Simulation summary

DFT (r2SCAN) run on Ag (Fm-3m), freestanding 0.71 nm thick membrane with (111) surface orientation, made, 3 atomic layers, with 6.9 Cl atoms/nm² adsorbed in an ordered layer on the top face finished: height of Cl above the film's highest atom = 1.93 Å, shortest distance from adsorbed Cl to Ag = 2.51 Å